DFT results

Rb₂LiAlCl₆ (Fm3̄m) | r2SCAN+rVV10 | electron density-of-states effective mass 0.56 m₀ | Nc at 300 K 1.1e+19 cm^-3 | energy difference between the first and second conduction bands 1.77 eV | effective hole mass 1.8 m₀ | hole DOS mass mdh 6.9 m₀ | valence band effective density of states Nv at 300 K 4.5e+20 cm^-3
C20H16FeN6O10 (P-1) | r2SCAN+rVV10 | electron density-of-states effective mass 3.1 m₀ | Nc at 300 K 1.4e+20 cm^-3 | energy separation to the next conduction band of the same spin 0.12 eV | ΔE from CBM to opposite-spin CBM 0.04 eV | hole DOS mass mdh 12 m₀ | valence band effective density of states Nv at 300 K 1e+21 cm^-3